Calculated properties

We ran HSE06 on the point defect Fe_i in InN (defect charge +2, spin magnetic moment 4 μ_B) and found that its on-site spring constant k_min of iron in the most compliant direction is 8.2 eV/Å², its middle eigenvalue of the on-site force-constant matrix of Fe is 16.4 eV/Å² and its maximum principal value of the onsite force-constant tensor Φ_ii of the iron atom is 16.4 eV/Å².